DFT results

PBEsol, on the structure from r2SCAN+rVV10 run on orthorhombic Na₂CuAlP₂ (Ibam) finished: electronic permittivity in PBEsol = 9.05
PBE run on tetragonal LiMnAs (P4/nmm) finished: energy of formation = -0.4 eV per atom
HSEsol run on orthorhombic Cs₂LiScP₂ (Ibam) finished: computed least direct gap = 2.09 eV, density = 3.68 g/cm³, energy above competing phases = -28 meV/atom
PBE run on Ce2LuCo6 (P-3m1), no spin finished: energy of formation = -0.2 eV per atom
PBE run on cubic TmNi₂Sn (Fm3̄m) finished: bulk modulus = 116 GPa
r2SCAN run on tetragonal YbRu₂P₂ (I4/mmm) finished: bulk modulus = 144 GPa
r2SCAN run on K2Co3S4 (Ibam) finished: net moment = 0.0 μB per atom
r2SCAN with spin-orbit coupling, self-consistent run on orthorhombic FeIr₃ (Cmmm) finished: self-consistent anisotropy constant K in r2SCAN = 2.81 MJ/m³, self-consistent anisotropy energy per magnetic atom in r2SCAN = 0.971 meV
PBEsol+DMFT at 600 K run on Ca2MnO3 (C2/m), double counting: following, kelvin: 600 finished: magnetic ions' share of the states at the poorer edge of the gap by DMFT, taken as 0 if there is no gap or a wide band sets it = 24 %, mean lasting moment of the Mn atoms by DMFT = 4.9 μB
r2SCAN run on MgH2 (Fd-3m) finished: energy of formation = -0.2 eV per atom [experimental value: MgH2 (P42/mnm): formation enthalpy -76.1 kJ/mol (298 K)]
r2SCAN run on orthorhombic SrCaF₄ (Pmc2₁) finished: volume = 14 Å³ per atom
r2SCAN+rVV10 run on Cs2NaSbF6 (Fm-3m) finished: computed least direct gap = 4.82 eV
r2SCAN run on cubic ScHfNi₂ (Fm3̄m) finished: density = 9.03 g/cm³, energy above competing phases = 54 meV/atom, cohesive energy = 5.35 eV/atom, states at Fermi level = 0.75 per eV per atom
r2SCAN run on EuCdSi (P63/mmc) finished: volume = 25 Å³ per atom
HSE06 run on Cs3Au2I (Cmmm) finished: computed least direct gap = 2.22 eV
r2SCAN+U+rVV10 run on rhombohedral Ca₄CoO₅ (R3m) (remark: the magnetic order is undecided) finished: largest atomic moment = 2.60 μB, magnetisation = 0.00 T
HSE06 run on Cs2AgAuCl6 (I4/mmm) finished: computed least direct gap = 1.13 eV
r2SCAN+rVV10 run on orthorhombic Tl₂BrCl (Pmn2₁) finished: computed band gap = 2.6 eV
a learned potential, on a structure that the potential relaxed and DFT didn't run on monoclinic Ti₂P₃ (P2₁/m) finished: volume by a learned potential, on a structure that it relaxed and DFT didn't = 14.61 Å³ per atom, formation energy by a learned potential, on a structure that it relaxed and DFT didn't = -0.846 eV per atom, energy above rivals by a learned potential, on a structure that it relaxed and DFT didn't = 150 meV per atom
r2SCAN run on orthorhombic CaNiRu (Imma) finished: net moment = 0.3 μB per atom
r2SCAN run on hexagonal TiNb₃S₆ (P6₃22) finished: largest atomic moment = 0.77 μB, magnetisation = 0.00 T, size of the spin polarisation at Fermi level = 0.0 %, lead of parallel spins over the best other order = -81 meV per magnetic atom
r2SCAN run on hexagonal IrPtB₂ (P6̄m2) finished: net moment = 0.0 μB per atom
r2SCAN run on triclinic Hg₆Si₃Se₁₁ (P1) finished: volume = 28 Å³ per atom
HSE06 run on monoclinic Au₂InBSe₄ (C2/c) finished: computed band gap = 1.2 eV